Simulation summary

BaPbTi2O6 (I4mm), (110) biaxial strain, ε = -1% by DFT-PBE -> lattice constant a 5.497 angstrom, lattice constant c 9.194 angstrom, calculated density 6.410 g/cm^3, mean nearest-neighbour (NN) spacing 2.021 angstrom, shortest Pb–neighbor distance in the first coordination shell 2.465 angstrom, longest Pb bond length in the first coordination shell 2.495 angstrom
SnWO5 (I4mm), P = 20 GPa by DFT (r2SCAN) -> cell volume per atom 15 Å³ per atom
ZrSi5N8 (I-4), (001) biaxial strain, ε = +1.5% by DFT (LDA) (remark: doubtful) -> direction-averaged hole mass mh (harmonic mean) 2.462 m₀
La3Ni2CuZn12 (P-62m) by DFT-PBE -> heat of formation -0.3 eV per atom
Heusler AuCuZn2 (Fm-3m), +2% uniaxial strain along [111] by DFT-PBE (remark: doubtful) -> E_strain 0.620 meV atom⁻¹, uniaxial stress (tension positive) 1.684 GPa
CuAu-ordered GaAlN2 by PET-OMAD-S (machine-learned potential) -> bulk modulus B 188 GPa
Si2CO6 (C2) by DFT-PBE -> direction-averaged hole mass mh (harmonic mean) 2.659 m₀
VSn2S6, nanosheet, ε_biax = +1% in plane by PET-OMat-S (machine-learned potential) -> E_strain 1.900 meV atom⁻¹, mean in-plane 2D stress (positive = tensile) 0.791 N/m